Calculated properties

compound, symmetry, theory, formation energy [eV per atom], measured
PbNb2O6, P2_1/c, r2SCAN, -2.54, -
ordered Hf0.5Ti0.5Ru, Fm-3m, r2SCAN, -0.82, -
TlScMo2O8, P-3m1, r2SCAN+rVV10, -2.39, -
Ba3AsN, Pnma, r2SCAN, -1.00, -
ZrSn6F16, C2/c, r2SCAN+rVV10, -2.78, -
RbBiB2O6, Ama2, r2SCAN, -1.93, -
MoRuGe, Pnma, r2SCAN, -0.08, -
AlTh2TaO8, P2, r2SCAN, -3.63, -
Li2PdPt, Imm2, r2SCAN, -0.53, -
ScOCl, Pmmn, r2SCAN+rVV10, -3.33, formation enthalpy = -957.3 kJ/mol (298 K)
Lu2Cu2Se3S, P2_1/m, r2SCAN+D4, -1.40, -
SrPd2Cu3, P6/mmm, PBEsol, -0.28, -
MgIr3, Imm2, r2SCAN, -0.28, -
ZrNiAl5, P4/mmm, r2SCAN, -0.51, -
Zn2(NH2)F3, Pc, r2SCAN+rVV10, -1.60, -
willemite-II Si3N4, -, PBEsol, -1.14, "Si3N4 (β, P63): formation enthalpy = -852 kJ/mol"
Y5Ga3, P6_3/mcm, r2SCAN, -0.58, -
TiRuRhIn, P4/mmm, r2SCAN, -0.66, -
low cristobalite (SiO2), -, r2SCAN+rVV10, -3.04, "formation enthalpy = -909.5 kJ/mol, or -3.142 eV/atom (α-cristobalite, 298 K)"
Y2PdSi3, P6/mmm, r2SCAN, -0.96, -
antifluorite Mg2C, -, r2SCAN, 0.16, -
NaLi2(BF4)3, Cmcm, r2SCAN, -3.17, -
PbO, C2/c, r2SCAN+rVV10, -1.26, "PbO (litharge, P4/nmm): formation enthalpy = -51.5 kcal/mol (298 K)"
MgSnGeO5, C2/c, HSE06, -1.97, -